First-principles data

| Compound | Symmetry | System | Theory | Remark | Result |
|---|---|---|---|---|---|
| hexagonal HfPtGa | P-62c, no. 190 | - | r2SCAN meta-GGA | - | atomic volume 17.2 Å³/atom |
| AlGePo | R-3m | (0001) surface | r2SCAN meta-GGA | - | IP 4.68 eV |
| orthorhombic NbRhP | Pnma, no. 62 | - | r2SCAN+rVV10 | - | K_0 253 GPa |
| cubic ordered Ga0.875Al0.125Sb | F-43m, no. 216 | tellurium replacing antimony (Te(Sb)) | a hydrogen-like model (on r2SCAN+rVV10's band mass) | a hydrogen-like estimate | donor level below the CBM (HSE06) 0.01 eV; HSE06-calculated depth ΔE of the deepest defect level from the closer of E_c and E_v 0.01 eV |
| monoclinic MnAsS3(2 0 -1) | C2/m, no. 12 | - | r2SCAN+rVV10 | perhaps lowered by a distortion | surface energy per unit area 0.44 J/m^2 |
| orthorhombic V2B3 | Cmcm, no. 63 | single gold impurity atom | r2SCAN meta-GGA | - | enthalpy of solution of Au 3.46 eV; enthalpy of solution of Au at saturation 3.46 eV; ΔV per Au atom 5.9 Å3 |
| hexagonal Sc3Au2In3 | P-62m, no. 189 | - | r2SCAN meta-GGA | - | net spin moment 0.00 μ_B/atom |
| eta-TiNi3(0001) | - | ISPIN = 1 | r2SCAN meta-GGA | - | surface energy per unit area 2.43 J/m^2 |
| monoclinic GaAl2P3 | Cc, no. 9 | - | HSE06 hybrid DFT | - | p-type Fermi surface complexity factor calculated with the HSE06 hybrid functional 2.9; smallest eigenvalue of the HSE06 hole effective mass tensor 0.61 m₀; maximum effective mass of holes over all directions with the HSE06 hybrid functional 0.63 m₀; smallest HSE06-calculated vertical energy distance from the hole band to the next band near the VB edge 0.00 eV; assured p-type complexity factor at the HSE06 level 2.9; assured valence-band density of states effective mass at the HSE06 level 1.26 m₀ |
| cubic LiIrGa2 | Fm-3m, no. 225 | - | r2SCAN meta-GGA | - | net spin moment 0.00 μ_B/atom |
| Nd3P2Te | P-3m1 | - | r2SCAN meta-GGA | 4f moments left out | net spin moment 0.00 μ_B/atom |
| ZnHfN2 | P3m1 | (10-11) surface | r2SCAN meta-GGA | may be polar | surface energy per unit area 1.71 J/m^2 |